Calculated properties

According to r2SCAN on HSE06 geometries, the complex formed by C incorporated on the N sublattice and C incorporated on the N sublattice in wurtzite aluminium nitride [P63mc] (charge +1, spin 1/2, about Cs symmetry, nucleus: N with 4 Al at 1.88 to 1.90 Å, 3.23 Å from the atom with the most spin, mean of 2 alike) (remark: this charge is never the stable one) has a ¹⁴N nuclear quadrupole coupling constant of -0.34 MHz and a ∫(ρ↑ − ρ↓) dV over the atom's Voronoi cell of 0.022 electrons.